Formula; Case; Method; Remark; Result
Si–Cl bond cleavage in SiCl3-Cl via acid hydrolysis with H3O⁺ in water; plus 3 explicit H2O, etchant conc. 1 M, proceeding associatively; ωB97M-V/C-PCM//B3LYP-D4; "this method missed its lab check; the change with temperature is unreliable; probably too high, as the hydronium must stay beside the bond"; "base-10 logarithm of the per-bond Eyring rate in s⁻¹ at 80 °C and an etchant concentration of 1 mol L⁻¹ -3.9; base-10 logarithm of the per-bond Eyring rate in s⁻¹ at 160 °C and an etchant concentration of 1 mol L⁻¹ -2.7"
the aqueous cleavage of the Ge-O bond of Ge(OH)3-OH by F⁻; 3 further explicit waters, etchant at 1 mol/L, associative path; LC-ωPBE-D3(BJ)/SMD//B3LYP-D4; "this method missed its lab check; the change with temperature is unreliable"; base-10 logarithm of the per-bond Eyring rate in s⁻¹ at 80 °C and an etchant concentration of 1 mol L⁻¹ -0.4
the aqueous cleavage of the Ge-Si bond of GeH(SiH3)(OH)-SiH3 (a cluster model of SiGe) by HF; 3 further explicit waters, etchant at 1 mol/L, associative path; LC-ωPBE-D3(BJ)/SMD//B3LYP-D4; "this method missed its lab check; the change with temperature is unreliable; ωB97M-V's barriers for Ge and SiGe are far above those from measured etch rates"; base-10 logarithm of the per-bond Eyring rate in s⁻¹ at 80 °C and an etchant concentration of 1 mol L⁻¹ -13.3
the aqueous cleavage of the Si-Si bond of SiH3-SiH3 (a cluster model of silicon) by HF with acetic acid; 3 further explicit waters, etchant at 1 mol/L, its parts already together, direct path with no adduct; ωB97M-V/C-PCM//B3LYP-D4; "this method missed its lab check; the change with temperature is unreliable"; per-bond log10 TST rate (rate in s⁻¹) for 1 M preassociated etchant at T = 80 °C -4.5
the aqueous cleavage of the Si-Cl bond of SiH(SiH3)2-Cl (a cluster model of silicon after a halogen's etch) by HF; 3 further explicit waters, etchant at 1 mol/L, associative path; DLPNO-CCSD(T)/CBS//B3LYP-D4 plus ωB97M-V/SMD solvation; "this method missed its lab check; the change with temperature is unreliable"; base-10 logarithm of the per-bond Eyring rate in s⁻¹ at 80 °C and an etchant concentration of 1 mol L⁻¹ 5.0
aqueous-phase HCl attack that cleaves the Y–O bond of the Y-silicate model cluster Y(OH)2(H2O)-OSi(OH)3; route starting with metal binding of the new group, in 1 M pre-associated etchant with 3 extra explicit solvent waters; r2SCAN-D4/SMD//B3LYP-D4; "this method missed its lab check; the change with temperature is unreliable; the metal has fewer neighbors than in many solids, so may react far more easily than its film; the metal may hold too few waters; ωB97M-V's barriers on metals are below measured ones; forms with a further bridge, which can be much lower, were left out"; per-bond log10 TST rate (rate in s⁻¹) for 1 M preassociated etchant at T = 80 °C 7.8
aqueous Si(CH3)3-NHSiH3 + H3PO4 reaction (Si–N cleavage, SiCN cluster model); direct reaction in 1 M etchant without forming an adduct, 3 extra explicit solvent waters; PBE0-D3(BJ)/SMD//B3LYP-D4; "this method missed its lab check; the change with temperature is unreliable; ωB97M-V's Si-N barriers are far below those from measured etch rates"; "base-10 logarithm of the per-bond Eyring rate in s⁻¹ at 80 °C and an etchant concentration of 1 mol L⁻¹ 3.8; base-10 logarithm of the per-bond Eyring rate in s⁻¹ at 160 °C and an etchant concentration of 1 mol L⁻¹ 3.6"
Ge(OH)3-OSiH3 + HF2⁻ reaction (aqueous, Ge-O cleavage, SiGe oxide cluster model); plus 3 explicit H2O, etchant conc. 1 M, proceeding associatively; ωB97M-V/C-PCM//B3LYP-D4; "this method missed its lab check; the change with temperature is unreliable"; base-10 logarithm of the per-bond Eyring rate in s⁻¹ at 80 °C and an etchant concentration of 1 mol L⁻¹ 6.9
the aqueous cleavage of the Si-O bond of Si(OH)3-OHf(OH)3 (a cluster model of a silicate of Hf) by acid hydrolysis with H3O⁺; 3 further explicit waters, etchant at 1 mol/L, associative path; LC-ωPBE-D3(BJ)/SMD//B3LYP-D4; "this method missed its lab check; the change with temperature is unreliable; the metal has fewer neighbors than in many solids, so may react far more easily than its film; the metal may hold too few waters; forms with a further bridge, which can be much lower, were left out"; "base-10 logarithm of the per-bond Eyring rate in s⁻¹ at 80 °C and an etchant concentration of 1 mol L⁻¹ 1.9; base-10 logarithm of the per-bond Eyring rate in s⁻¹ at 160 °C and an etchant concentration of 1 mol L⁻¹ 3.8"
the aqueous cleavage of the Si-Ge bond of SiH2(OH)-GeH3 (a cluster model of SiGe) by OH⁻; 3 further explicit waters, etchant at 1 mol/L, associative path; PBE0-D3(BJ)/SMD//B3LYP-D4; "this method missed its lab check; the change with temperature is unreliable; ωB97M-V's barriers for Ge and SiGe are far above those from measured etch rates"; base-10 logarithm of the per-bond Eyring rate in s⁻¹ at 80 °C and an etchant concentration of 1 mol L⁻¹ 3.1
Si(NH2)3-NH2 + 2 HF reaction in water (Si–N cleavage, silicon nitride cluster model); 3 additional explicit water molecules, 1 M preassociated etchant, associative pathway; LC-ωPBE-D3(BJ)/SMD//B3LYP-D4; "this method missed its lab check; the change with temperature is unreliable; ωB97M-V's Si-N barriers are far below those from measured etch rates"; per-bond log10 TST rate (rate in s⁻¹) for 1 M preassociated etchant at T = 80 °C 6.1
aqueous cleavage of the Si-Si bond of SiF-Si across the dimer of a nine-atom cage cut from Si(100) and capped with H (a cluster model of silicon) by water; in neat water with 3 additional explicit waters, direct route without adduct formation; PBE0-D3(BJ)/SMD//B3LYP-D4; "this method missed its lab check; the change with temperature is unreliable; a lower path may exist"; "lg(k/s⁻¹) per bond from Eyring theory in pure H2O at 80 °C -1.3; lg(k/s⁻¹) per bond from Eyring theory in pure H2O at 160 °C -0.3"